Computed values

| compound | symmetry | system | theory | remark | result |
|---|---|---|---|---|---|
| (0001) face of beta-Si3N4 bearing 6.0 NH2 and 6.0 NH species per square nanometre | - | N atom (in C7H13N2Zr; bonded to 2 C and Zr; accepting an H bond from N) of the adsorbed product of the step N-Zr(C5H5)(NMe2)2* + NH3 → N-Zr(C5H5)(NH2)(NMe2)* + HNMe2 (earlier: ZrCp(NMe2)3 binds at N-H and loses NMe2 as HNMe2), adsorbed at an areal density of 0.67/nm² | HSE06 ΔSCF on r2SCAN+rVV10 geometries | not checked against measurements; the product may have lower forms | N 1s CLS w.r.t. N coordinated to 2 C and 1 Zr in the free CpZr(NMe2)3 molecule -1.17 eV |
| zinc-blende GaAs | F-43m | N on As's site next to a vacancy of As, charge -1, atom: N with 4 Ga at 2.04 to 2.11 Å, part of the defect | PBEsol ΔSCF on r2SCAN geometries | such values missed their lab check; one k-point can split like atoms by about 0.3 eV | N 1s XPS chemical shift vs. N on the As site (q = 0) -0.41 eV |
| Si4O5N2/Si(001) | - | N atom (bonded to 4 Si at 1.79 to 2.02 Å; 5.9 Å from the defect's centre; 1.7 Å into the amorphous Si4O5N2 from the interface) at a Si vacancy (charge 0; 1.8 Å into the Si from the interface) in a stack | HSE06 ΔSCF | atoms' shifts narrowly missed their lab check; one small model of the interface; atoms move off their sites; not converged with the cell's size | XPS binding-energy shift of N 1s from the same atom's defect-free value 1.67 eV |
| Ir(111) surface with a 1/4 ML (2×2) oxygen overlayer in fcc hollow sites | - | N atom (bonded to H and 2 C, and to Ir of the surface) of intact adsorbed HNMe2, adsorbed at an areal density of 0.98/nm² | RPBE ΔSCF on r2SCAN+rVV10 geometries | not checked against measurements | core-level N 1s binding-energy shift (relative to N bonded to H and 2 C in gaseous HNMe2, after adding the adsorbate-free surface's work function) 0.53 eV |
| SiO2 over Si3N4 | - | N atom (bonded to 4 Si at 1.74 to 2.02 Å; 2.4 Å from the defect's centre; 6.1 Å into the amorphous Si3N4 from the interface) at an N vacancy (charge -3; 4.6 Å into the amorphous Si3N4 from the interface) in a stack | PBEsol ΔSCF on HSE06 geometries | atoms' shifts narrowly missed their lab check; one small model of the interface; atoms move off their sites | N 1s binding energy shift relative to the average inside the defect-free amorphous Si3N4 -1.72 eV; initial-state component of the N 1s binding-energy shift, referenced to the average peak position inside the pristine a-Si3N4 -1.56 eV; N 1s final-state shift, referenced to the mean peak position in the interior of the pristine amorphous Si3N4 -0.16 eV |
| H/Ru(0001) (1 ML, fcc hollow) | - | N atom (bonded to H, 2 C and Hf) of intact adsorbed Hf(NMe2)4, adsorbed at an areal density of 0.99/nm² | r2SCAN ΔSCF on r2SCAN+rVV10 geometries | not checked against measurements; partly dissociated, with a bond stretched by over 18%; a bond of the surface opens | BE(N 1s) + Φ(adsorbate-free surface) − BE(N 1s, N bonded to 2 C and Hf in Hf(NMe2)4 gas) 1.32 eV; N 1s core-level shift in the initial-state approximation, referenced to N bonded to 2 C and Hf in gaseous tetrakis(dimethylamido)hafnium and vacuum-aligned by adding the adsorbate-free surface's work function 2.66 eV; final-state (screening) part of the N 1s shift (relative to N bonded to 2 C and Hf in gaseous Hf(NMe2)4, after adding the adsorbate-free surface's work function) -1.34 eV |
| amorphous Al2O3 surface at a coverage of 7.2 OH per nm² | - | N atom (bonded to 2 C, and to Al of the surface) of intact adsorbed pyridine, adsorbed at an areal density of 0.90/nm² | PBEsol ΔSCF on r2SCAN+rVV10 geometries | not checked against measurements; one small patch, and a learned potential made the glass; the surface is metastable, as it has a lower form | core-level N 1s binding-energy shift (relative to N bonded to 2 C in gaseous pyridine) 0.89 eV |
| GaN/Si3N4 heterostructure formed on the polar surfaces of GaN | - | N atom (bonded to 3 Ga at 1.84 to 1.85 Å; 0.9 Å into the GaN from the interface at the N face (000-1) of GaN) in a stack | HSE06 ΔSCF | atoms' shifts narrowly missed their lab check; one small model of the interface | N 1s CLS vs. mean BE inside GaN -1.14 eV |
| GaN | - | substitutional Mg on the Ga site (Mg_Ga), charge -1, atom: N with 3 Ga at 1.91 Å and 1 Mg at 2.03 Å, 2.0 Å from the defect | HSE06 ΔSCF on r2SCAN geometries | such values missed their lab check | N 1s core-level binding energy shift from the defect-free crystal -1.05 eV |
| SiO2 on the polar faces of GaN | - | N atom (bonded to 4 Ga at 1.92 to 1.99 Å; 2.4 Å from the defect's centre; 6.0 Å into the GaN from the interface at the N face (000-1) of GaN) at interstitial H (charge -1; 4.6 Å into the GaN from the interface at the N face (000-1) of GaN) in a stack | PBEsol ΔSCF on HSE06 geometries | atoms' shifts narrowly missed their lab check; one small model of the interface | ΔBE(N 1s) vs. the interior average of defect-free GaN -0.50 eV; initial-state term of the N 1s XPS chemical shift, measured from the mean peak position within the GaN layer of the defect-free model -0.45 eV; ΔEB(N 1s), final-state component, referred to the average line inside the GaN in the defect-free structure -0.05 eV |
| baddeleyite-type HfO2 | - | substitutional Sn on the Hf site adjacent to an interstitial N atom (Sn_Hf–N_i), charge -3, on the O site with 3 Hf at 2.04 to 2.14 Å, atom: N with 3 Hf at 2.12 to 2.24 Å, 1 Sn at 2.14 Å and 5 O at 2.45 to 2.74 Å, part of the defect | HSE06 ΔSCF on r2SCAN geometries | such values missed their lab check | N 1s XPS chemical shift vs. N on the O site (q = -1) -0.63 eV |
| hydroxylated wurtzite ZnO(0001), with 5.6 bridging OH per nm² | - | N atom (in C6H18N3Zr; bonded to 2 C and Zr, and to Zn of the surface; one of 2 alike) of the adsorbed product of the step O-H* + Zr(NMe2)4 → O-Zr(NMe2)3* + HNMe2, coverage 0.92 per nm² | PBEsol ΔSCF on r2SCAN+rVV10 geometries | not checked against measurements; the slab has an unscreened polarization field; the product may have lower forms | N 1s XPS chemical shift referenced to nitrogen bonded to 2 C and Zr in gaseous tetrakis(dimethylamido)zirconium(IV) -1.91 eV |
| clean (100)-oriented TiN surface | - | N atom (in C2H6N; bonded to 2 C, and to Ti of the surface) of the adsorbed product of the step Hf(NMe2)4 → Hf(NMe2)3* + NMe2*, adsorbed at an areal density of 0.86/nm² | r2SCAN ΔSCF on r2SCAN+rVV10 geometries | not checked against measurements; the program warned about the relaxation's electronic state; the product may have lower forms; the hole is probably overscreened in this small cell | BE(N 1s) + Φ(adsorbate-free surface) − BE(N 1s, N bonded to 2 C and Hf in Hf(NMe2)4 gas) -2.24 eV; final-state (screening) part of the N 1s shift (relative to N bonded to 2 C and Hf in gaseous Hf(NMe2)4, after adding the adsorbate-free surface's work function) -2.08 eV |
| dried a-SiO2 slab with a free OH coverage of 1.4 nm⁻² and strained Si exposed at the surface | - | N atom (bonded to 2 H and C, and to Si of the surface) of intact adsorbed aniline, adsorbed at an areal density of 0.69/nm² | PBEsol ΔSCF on r2SCAN+rVV10 geometries | not checked against measurements; one small patch, and a learned potential made the glass; the surface is metastable, as it has a lower form | shift in nitrogen 1s binding energy from that of nitrogen bonded to 2 H and C in gaseous aniline 2.26 eV |
| bare NiSi(010), in the setting Pnma, whose b is the shortest axis | - | N atom (bonded to 2 C and Si, and to Si of the surface) of intact adsorbed SiH(NMe2)3, coverage 0.89 per nm² | r2SCAN ΔSCF on r2SCAN+rVV10 geometries | not checked against measurements; the thin slab distorts; the surface is metastable, as it has a lower form; at best metastable, as a reacted form is lower | N 1s CLS (ref.: N bonded to 2 C and Si in SiH(NMe2)3 gas, WF of adsorbate-free surface added) 0.77 eV; initial-state part of the N 1s shift (relative to N bonded to 2 C and Si in gaseous SiH(NMe2)3, after adding the adsorbate-free surface's work function) 3.29 eV; final-state (screening) part of the N 1s shift (relative to N bonded to 2 C and Si in gaseous SiH(NMe2)3, after adding the adsorbate-free surface's work function) -2.52 eV |
| beta-Ga2O3 | #12 | substitutional N on the O site adjacent to an interstitial H atom (N_O–H_i), charge 0, on the O site with 3 Ga at 1.84 to 1.94 Å, atom: N with 1 H at 1.03 Å and 3 Ga at 1.88 to 1.96 Å, part of the defect | r2SCAN ΔSCF | such values missed their lab check | N 1s XPS chemical shift vs. N on the O site (q = -1) 1.74 eV; initial-state N 1s binding-energy shift with respect to the N_O defect with charge -1 1.26 eV; N 1s XPS shift due to final-state effects (referenced to nitrogen substituting for oxygen in the -1 charge state) 0.48 eV |